Calculated properties

Hg at the Ga position in indium gallium zinc oxide in P2/m (cation-ordered cell, M = 1 μB at charge 0, M = 0 μB at charge -1) was studied in DFT-r2SCAN (remark: such energies were too low in their lab check), where its vertical transition energy for radiative electron capture, initial charge state 0 equals 0.55 eV and its vertical photoionization energy for hole emission from charge state 0 equals 1.25 eV.

Within RPBE ΔSCF on r2SCAN+rVV10 geometries, a C atom (bonded to H, 2 C and Ir; C-C 1.43 Å, C-Ir 2.24 Å; one of 2 alike) of gaseous (1,5-cyclooctadiene)(ethylcyclopentadienyl)iridium (Ir(EtCp)(cod)) (free gas-phase molecule) (remark: its lab check passed, but lacked some of these elements) is found to have an EB(C 1s) (E_vac = 0, calibrated to one experimental line) of 289.85 eV and a shift in C 1s core ionisation energy relative to carbon attached to 4 H in CH4 gas of -1.00 eV.

Within transition-state theory on rev-vdW-DF2//r2SCAN+rVV10, the reaction MoOCl4 → MoOCl3* + Cl* at a full inhibitor layer of butylphosphonic acid (bound by BuPO3H2 → PC4H10O3* + ½ H2; 5.9 per nm²), less one molecule per cell, on bare Mo(110) (1.54 nm² cell, gas at 10 Pa) (remark: not checked against measurements; a product has no bond to the surface, and might desorb; each molecule is taken to wait as the bound ion; from a constrained structure, not a true saddle; the adsorbed precursor is ionized, so this holds only at about one per cell; the inhibitors move aside, over an unknown barrier; the product can fall back, so it assumes a further step that takes 1 s; the reference layer relaxed to a lower form; the top may be a constrained point on the way into the layer; with estimated vibrations) is found to have a common logarithm of the net per-site reaction rate in s⁻¹ at 250 °C, competition from other reactions ignored of -6.0, a common logarithm of the net per-site reaction rate in s⁻¹ at 400 °C, competition from other reactions ignored of -4.5 and a common logarithm of the net per-site reaction rate in s⁻¹ at 550 °C, competition from other reactions ignored of -4.1.

the exchange reaction SiCl(CH3)3(g) + Al(CH3)3(g) → Si(CH3)4(g) + Al(CH3)2Cl(g) was studied in ωB97X-D3(BJ), where its Si-C bond length in the first product (bond formed by the reaction) equals 1.88 Å, its Mayer bond order (MBO) of the newly formed Si–C bond in the first product equals 1.12, its q_Hirshfeld(Si) in product 1 equals 0.39 e, its d(Al–Cl) of the new bond in the second product equals 2.11 Å, its Mayer bond order of the second product's new aluminum–chlorine bond equals 1.14 and its Hirshfeld partial charge q(Al) in the second product equals 0.58 e.

The etch step HBr(g) → Br (on 1 Zn) + H (on 1 O) (HBr splitting its H-Br bond, starting over Zn and O) on clean wurtzite ZnO(10-10) surface (1.34 nm² supercell) was studied in r2SCAN+rVV10 (remark: charges from the smooth valence density), where its net charge of the gas-derived atoms from Bader analysis of the adsorbed product state equals 0.07 e.

Within HSE06 on r2SCAN+rVV10 geometries, AlN in the wurtzite structure ((0001) film, +3% biaxial strain, lowest-barrier unconstrained switching path found, 48 f.u.) (remark: not checked against measurements) is found to have a transition-state energy for polarization switching, relative to the initial polar state of 79.1 meV per formula unit.

Within DFT-PBEsol, polar orthorhombic (Pca21) Hf0.5Zr0.5O2 with Ga on 6.25% of the cation sites and compensating vacancies on 1.56% of the O sites ((001) film at -3% biaxial strain, one quasi-random Hf15Zr15Ga2O63 cell, uniform polarization reversal with the polar and spacer layers swapping roles) (remark: the same calculation in r2SCAN+rVV10 missed its lab check; real films switch at far lower fields) is found to have an intrinsic coercive field from the maximum slope of the switching path, forward of 9.1 MV/cm and an intrinsic Ec from the steepest slope of the path (backward) of 7.3 MV/cm.

The etch step (*Si)2(*SiH)GeF + HF(g) + H2O(g) → (*Si)2GeF2 + *SiH2 + H2O(g) (HF breaking the Ge-Si dimer bond, with H2O as the proton's relay; Ge in place of the reacting Si atom) on (2×1)-reconstructed Si(100) carrying one H on every dimer atom (surface unit cell of 1.18 nm²) was studied in r2SCAN+rVV10, where its Ge-F separation at the saddle point (bond formed in the reaction) equals 1.89 Å, its O-H separation at the saddle point (bond formed in the reaction) equals 1.09 Å, its Si-H separation at the saddle point (bond formed in the reaction) equals 2.18 Å, its r(F-H) at the TS, bond broken equals 1.27 Å, its r(O-H) at the TS, bond broken equals 1.03 Å and its r(Ge-Si) at the TS, bond broken equals 3.24 Å.

Within TASK on r2SCAN geometries, GaAs (F-43m) with Si on 3.12% of the Ga sites (6.9×10²⁰ cm⁻³) (periodic array of neutral dopants, at the undoped r2SCAN lattice, no spin-orbit coupling) (remark: not checked against measurements) is found to have an electron–dopant scattering potential (rms matrix element × cell volume) for states 0.96 Å⁻¹ apart and 0.42 eV from the band edge of 72 eV Å³.

Within DFT-r2SCAN, D022 Al3Hf(112) with one adsorbed F atom per cell (surface area per cell: 116 Å²) is found to have a d_Hf-F (mean, added atom–substrate bonds) of 1.91 Å.

A surface Ru atom (bonded to O and 9 Ru, and to O of the adsorbate; 1.1 Å below the adsorbate-free surface's top heavy atom; one of 4 alike) beside reacted O2 (split into 2 × O (on Ru)) on Ru(0001)-p(2×2)-O (θ = 1/4, hcp sites) (areal coverage of 0.99 per square nanometer) was studied in r2SCAN+rVV10 (remark: other products may be lower), where its ruthenium–oxygen bond length equals 2.03 Å, its minimum Ru–Ru bond length equals 2.59 Å, its longest Ru–Ru bond equals 2.85 Å and its substrate–adsorbate bond distance d(Ru–O) equals 2.00 Å.

2H-WS2 (P63/mmc) with Br on 6.25% of the S sites (2.3×10²¹ cm⁻³) (bulk layered crystal, periodic array of neutral dopants, at the undoped r2SCAN+rVV10 lattice, no spin-orbit coupling) was studied in HSE06 on r2SCAN+rVV10 geometries (remark: not checked against measurements; one dopant per cell can't show mixed charge states), where its number of conduction-band electrons per donor equals 1.